{"formula": "amorphous InGaZnO4", "case": "In atom (bonded to 6 O and 1 H; to 6 O without the defect; 2.25 Å from the defect) at an O vacancy holding one H (charge +1; as H on metal; the missing O was bonded to 1 In, 1 Ga and 2 Zn; nearest metals Ga at 2.0 Å, Zn at 2.2 Å, Zn at 2.4 Å, In at 3.0 Å and Ga at 3.1 Å)", "xc": "HSE06 on r²SCAN geometries", "remark": "such values missed their lab check, which had only other elements; a learned potential made the glass", "QCC C_Q for In-115 [MHz]": 155}
{"formula": "otherwise clean Si0.5Ge0.5(001)-2×1, strained to the lattice of Si (−2.0%)", "case": "reaction SiCl2* → SiCl* + Cl* (decomposition of an adsorbed fragment; the group's Cl moves to a surface Ge atom that is bonded to its site) bridging neighbouring atoms of two dimers in one row (Si and Si), 2.36 nm² cell", "xc": "rev-vdW-DF2//r²SCAN+rVV10", "remark": "not checked against measurements; one random arrangement of the alloy; the reference surface relaxed to a lower form", "energy of the products relative to the reactants [eV]": 0.22}
{"formula": "SiCl3N(CH3)2/PtSi(011), Si-terminated, axes b < a < c", "xc": "rev-vdW-DF2", "remark": "this method missed its lab check on binding energies", "adsorption Gibbs free energy ΔG_ads(T, p) at T = 200 °C and p = 10 Pa, harmonic approximation [eV]": 0.58, "adsorption Gibbs free energy ΔG_ads(T, p) at T = 300 °C and p = 10 Pa, harmonic approximation [eV]": 0.88, "adsorption Gibbs free energy ΔG_ads(T, p) at T = 400 °C and p = 10 Pa, harmonic approximation [eV]": 1.17}
{"formula": "gaseous AlCl2(OH2)", "case": "name: aquadichloroaluminium", "xc": "ωB97X-D3(BJ)", "ZPVE [eV]": 0.771, "ω_min (harmonic) [cm-1]": 127, "highest ν_harm [cm-1]": 3840}
{"formula": "the reaction Ti(CH3)2Cp2* → Ti(CH2)(CH3)Cp2* + H* on Si-terminated C54-TiSi2(111)", "xc": "harmonic transition-state theory on RPBE//rev-vdW-DF2", "remark": "the reactant is unbound in this method, so this means little", "base-10 logarithm of the forward reaction rate constant in s⁻¹ at 200 °C": 4.3, "base-10 logarithm of the forward reaction rate constant in s⁻¹ at 300 °C": 5.7, "base-10 logarithm of the forward reaction rate constant in s⁻¹ at 400 °C": 6.6}
{"formula": "Cu2O(100) slab with 5.6 bridge-bonded OH per nm² (native Cu oxide model)", "case": "reaction O-H* + Ru(tmm)(CO)3 → O-Ru(CO)3(tmm·H)* (Ru(tmm)(CO)3 = tricarbonyl(trimethylenemethane)ruthenium) at a full inhibitor layer of bis(dimethylamino)dimethylsilane (bound by SiMe2(NMe2)2 + H* → SiC4H12N* + C2H7N; 1.4 per nm²), 1.43 nm² cell", "xc": "r²SCAN+rVV10", "Bader partial charge on the reacting O atom in the transition-state structure [e]": -1.12, "Bader partial charge on the reacting H atom in the transition-state structure [e]": 0.43, "Bader partial charge on the reacting Ru atom in the transition-state structure [e]": 1.03, "Bader partial charge on the reacting C atom in the transition-state structure [e]": -0.20}
{"formula": "CHCHCHCCH* → CHCHCCH* + CH* step on the Ni/Si-terminated NiSi(010) slab (bulk axes ordered b < a < c)", "xc": "rev-vdW-DF2", "remark": "this method missed its lab check", "forward barrier E_a,fwd, referenced to the adsorbed reactant [eV]": 1.39}
{"formula": "O_i defect in amorphous In-Zn oxide, cation ratio In:Zn = 1:3", "case": "at a site where it rests at charge 0 as a peroxide ion, with O bonded to Zn at 2.00 Å, Zn at 2.08 Å, Zn at 2.22 Å, and O bonded to Zn at 2.04 Å, In at 2.13 Å, Zn at 2.13 Å", "xc": "DD-PBE0", "remark": "a learned potential made the glass; not checked against measurements, and a related check on crystals missed; one site in one model", "charge-state transition level (0/−2) under the CBM [eV]": 0.88, "charge-state transition level (0/−2) referenced to the VBM [eV]": 1.76}
{"formula": "RhGa3", "sg": "Cmcm", "case": "r2SCAN structure, axes a < c < b", "xc": "LAK", "a-axis ρ₀λ figure of merit in the constant-mean-free-path approximation [×10⁻¹⁶ Ω m²]": 20.9, "(ρ₀λ)_b, constant mean free path [×10⁻¹⁶ Ω m²]": 15.0, "ρλ along the c axis at constant λ [×10⁻¹⁶ Ω m²]": 14.8, "ρλ product (constant mean free path, from the direction-averaged conductivity) [×10⁻¹⁶ Ω m²]": 16.5}
{"formula": "V_O filled by two H in amorphous In-Ga-Zn-O, In:Ga:Zn = 5:1:6", "xc": "HISS", "remark": "a learned potential made the glass; not checked against measurements", "standard deviation over sites of the reaction energy per H for filling the vacancy from H2 gas, charge state 0 empty and 0 filled, Fermi level at the CBM [eV]": 0.24, "standard deviation over sites of the reaction energy per H for filling the vacancy from H2 gas, charge state +2 empty and 0 filled, Fermi level at the CBM [eV]": 0.23}
{"formula": "Ru(cyclo[CCHCHCHCHCH])(chd) adsorbed on Ru(0001) precovered with 2.5 CN per nm²", "case": "1.59 nm² cell, chd: 1,3-cyclohexadiene", "xc": "r²SCAN+rVV10//rev-vdW-DF2", "remark": "the same calculation in rev-vdW-DF2 missed its lab check on clean surfaces", "formation energy E_f with respect to solid ruthenium and gaseous CH4 and H2 [eV]": 10.75, "change in adsorption energy relative to the clean surface (positive = weaker binding) [eV]": -0.67}
{"formula": "bixbyite In2O3", "case": "oxygen vacancy neighboring magnesium replacing indium (V_O–Mg_In), in its lowest form at each charge", "xc": "HSEsol", "remark": "not checked against measurements", "algebraically smallest eigenvalue of P_ij, the elastic dipole tensor, in the +1 charge state with E_F at the valence-band edge (positive if the crystal expands) [eV]": -4.6, "middle eigenvalue of the elastic dipole tensor, charge state +1, E_F at the valence band maximum (positive for lattice expansion) [eV]": -1.3, "most positive principal value of the elastic dipole tensor for charge state +1, Fermi level pinned at the VBM (positive for an expansive defect) [eV]": 0.0}
{"formula": "a-In-Ga-O (cation ratio In:Ga = 3:1)", "case": "Ga atom (bonded to 4 O; 3.86 Å from the defect) at an O vacancy (charge +2; the missing O was bonded to 4 In; nearest metals In at 2.3 Å, In at 2.3 Å, In at 2.5 Å, In at 3.0 Å and In at 3.2 Å)", "xc": "HSE06 on r²SCAN geometries", "remark": "such values missed their lab check; a learned potential made the glass; includes a lasting rearrangement of the glass", "⁷¹Ga QCC (C_Q) [MHz]": 19.5}
{"formula": "reaction C6H6* → cyclo[CCHCHCHCHCH]* + H* on Al-terminated Al3Ti(110)", "xc": "RPBE//rev-vdW-DF2", "remark": "the reactant is unbound in this method, so this means little", "forward barrier E_a,fwd, referenced to the adsorbed reactant [eV]": 1.78}
{"formula": "the gas-phase reaction Ta(NtBu)(NEtMe)3 + H2 → Ta(NtBu)H(NEtMe)2 + HNEtMe", "xc": "ωB97M(2)//PBE0-D3(BJ)", "remark": "not checked against measurements", "reaction enthalpy ΔH_r at T = 298 K [kJ mol⁻¹]": 82.5}
{"formula": "gaseous BEt", "xc": "PBE0-D3(BJ)", "d(B-C), centre to ligand [Å]": 1.533, "IAO partial charge of the central B atom [e]": 0.10, "net atomic charge of the central boron atom by Bader partitioning [e]": 0.73}
{"formula": "Ta2N", "sg": "P-31m", "case": "manganese replacing nitrogen (Mn_N), the lowest of the inequivalent sites, rich limits set by the pure elements or spontaneous vacancies, ignoring other compounds", "xc": "DFT (r2SCAN)", "remark": "not checked against measurements", "dissolution energy of Mn from bulk Mn (Ta-rich) [eV]": 4.04, "dissolution energy of Mn from bulk Mn (N-rich) [eV]": 7.13}
{"formula": "CH4(ads) → CH3(ads) + H(ads) on Si-terminated Mo5Si3(110)", "xc": "harmonic transition-state theory on RPBE//rev-vdW-DF2", "base-10 logarithm of the forward reaction rate constant in s⁻¹ at 200 °C": -4.3, "base-10 logarithm of the forward reaction rate constant in s⁻¹ at 300 °C": -2.0, "base-10 logarithm of the forward reaction rate constant in s⁻¹ at 400 °C": -0.3, "log10(k_rev/s⁻¹) at 300 °C, per site at unit coverages": 1.6, "log10 of the probability of reaction per surface impingement from the gas at 300 °C": -15.0}
{"formula": "an O vacancy with added N near the interface of amorphous HfO2 on amorphous In2O3", "case": "5.4 Å into the amorphous HfO2 from interface 1", "xc": "HISS", "remark": "one site in one model; a nearby site is lower; a lower state of another sort isn't counted; a lower structure may be missing; the defect moves or rebonds away from this site; an unsure charge correction; not checked against measurements", "dissociation energy for release of a free N atom, E_F = E_VBM of a-In2O3 [eV]": 7.36, "energy required to remove the N atom to a free atom, with the Fermi level at midgap of amorphous In2O3 [eV]": 4.40}
{"formula": "clean Cu(111) surface", "case": "reaction [C6H6N]* + RuCp2 → C5H5* + [C6H6N]Ru(C5H5) (RuCp2 = bis(cyclopentadienyl)ruthenium) at a full inhibitor layer of aniline (bound by aniline → C6H6N* + ½ H2; 5.4 per nm²), 1.48 nm² cell, gas at 10 Pa", "xc": "transition-state theory on r²SCAN+rVV10", "remark": "not checked against measurements; a higher saddle may lie on the way; a surface atom is drawn up, over an unknown barrier; an inhibitor lifts off the surface, over an unknown barrier; from a constrained structure, not a true saddle; includes a rearrangement of the surface; the products lie above the transition state; the top may be a constrained point on the way into the layer; with estimated vibrations", "base-10 logarithm of the per-site net rate in s⁻¹ at 150 °C, assuming no competing reactions": -40.0, "base-10 logarithm of the per-site net rate in s⁻¹ at 250 °C, assuming no competing reactions": -32.0, "base-10 logarithm of the per-site net rate in s⁻¹ at 350 °C, assuming no competing reactions": -26.7}
{"formula": "N on O's site in a stack of orthorhombic Hf0.5Zr0.5O2 between W(001) electrodes with 6.0 more O per nm²", "case": "in the electrode's outer plane at interface 1, at a site bonded to 1 W + 2 Zr, 7.5×10¹³ per cm²", "xc": "DFT (r2SCAN)", "remark": "one site in one model; the defect moves or rebonds away from this site; includes another atom's leaving its site; includes a wider rearrangement of the stack; not checked against measurements", "formation energy at the Fermi energy of the electrode, using N2 and O2 molecules as chemical potential references [eV]": 2.33}
{"formula": "Si–Ge bond cleavage in SiH(GeH3)F-GeH3 (a cluster model of SiGe) by HF2⁻ in aqueous solution", "case": "3 further explicit waters, etchant at 1 mol/L, associative path", "xc": "ωB97M-V/C-PCM//B3LYP-D4", "remark": "this method missed its lab check; rough, as its top isn't a saddle; B3LYP-D4 and ωB97M-V disagree, so the saddle may be misplaced; ωB97M-V's barriers for Ge and SiGe are far above those from measured etch rates", "effective activation Gibbs energy at 25 °C (maximum rise above the lowest preceding minimum, reactants included) [kJ mol⁻¹]": 49.7, "log₁₀(k_TST/s⁻¹) per bond (25 °C, [etchant] = 1 M)": 4.1}
{"formula": "amorphous InGaZnO_x (In/Ga/Zn molar ratio 4/2/3)", "case": "In atom (neighbours O at 2.05, 2.12, 2.14, 2.18 and 2.53 Å; nearest metal Zn at 3.13 Å; 2.11 Å from the defect) at an O vacancy (charge +1; the missing O was bonded to 1 In, 1 Ga and 1 Zn; nearest metals Ga at 1.7 Å, Zn at 1.9 Å, In at 2.1 Å, In at 3.2 Å and Ga at 3.3 Å)", "xc": "HSE06 on r²SCAN geometries", "remark": "a learned potential made the glass; this form is never the stable one in HSE06", "s-channel spin population in the atom's projector augmented-wave sphere [electrons]": 0.002, "p-orbital spin population in the atom's PAW sphere [electrons]": 0.006, "d-projected spin population within the atomic PAW sphere [electrons]": 0.009}
{"formula": "NiAl", "sg": "Pm-3m", "case": "oxygen interstitial defect (O_i), most stable site, O taken from O2 gas", "xc": "RPBE on rescaled r²SCAN geometries", "remark": "not checked against measurements", "solution energy E_sol excluding zero-point energy [eV]": -0.25, "solution energy E_sol with r²SCAN ZPE [eV]": -0.20}